[r2SCAN] Aurivillius-phase SBT [Cmc21], at 300 K: median phonon group velocity (heat-carrying modes, minimum-κ direction) = 1.9 km s⁻¹, median lifetime of phonons carrying heat along the worst-conducting direction = 7.0 ps